Simulation summary

Q: What does DFT-r2SCAN give for a Ga atom (bonded to 4 O; 3.89 Å from the defect) at an O vacancy (charge +2; the missing O was bonded to 2 In and 1 Zn; nearest metals In at 2.2 Å, In at 2.4 Å, Zn at 2.6 Å, Zn at 3.7 Å and Zn at 3.7 Å) in amorphous InGaZnO4 of low density (5.53 g/cm³) (remark: such values missed their lab check; a learned potential made the glass)?
A: The quadrupole coupling C_Q of ⁷¹Ga is 26.4 MHz and the field-gradient asymmetry η is 0.41.